r2SCAN+rVV10 gives the reaction Cl* + H* → HCl(g) (recombinative desorption) at neighbouring atoms of two dimers in one row (Ge-Cl and Si-H) on otherwise clean germanium (001)-(2×1) surface (surface supercell of 2.56 nm²) a ΔZPE of reaction (to separated products) of -0.07 eV.
r2SCAN+rVV10 gives the reaction SnH2* → Sn* + H2(g) (elimination from an adsorbed fragment; the group's H leaves with one of its own H atoms) bridging neighbouring atoms of two dimers in one row (Si and Si) on otherwise clean Si(001)-2×1 (2.36 nm² cell) (remark: a state with two lone dangling bonds may have a lower, spin-polarized form) a ΔZPE of reaction (to separated products) of -0.08 eV.
r2SCAN+rVV10 gives the reaction H(g) + SiH3* → SiH2* + H2(g) (abstraction by a radical) at a surface C atom at a step's edge on 4H-polytype SiC, (0001) surface with bilayer steps, remaining dangling bonds terminated by H (C-H at a neighbouring site, 2.62 nm² periodic surface cell) a ZPE(separated products) − ZPE(separated reactants) of 0.00 eV.
r2SCAN+rVV10 predicts that the reaction O-WF5* + NH3 → O-WF4(NH2)* + HF (co-reactant's ligand exchange; following O-H* + WF6 → O-WF5* + HF; the grafted W is bonded to one O of the surface) on OH-terminated α-cristobalite SiO₂(101), 4.9 single SiOH/nm² (surface supercell of 1.63 nm²) (remark: other bonds change too) has a ZPE(separated products) − ZPE(separated reactants) of -0.02 eV.
r2SCAN+rVV10 predicts that the etch step (*Ge)2GeBr2 + HBr(g) → (*Ge)GeBr3 + *GeH (HBr breaking the Ge-Ge back bond; once the site has reacted with 1 Br2) on Ge(111), with one Br on each top Ge atom (1.25 nm² cell) (remark: an adsorbed atom starts beneath the surface; includes the strain of a crowded layer; other bonds change too) has a ZPVE correction to ΔE_rxn (product relative to separated reactants) of 0.04 eV.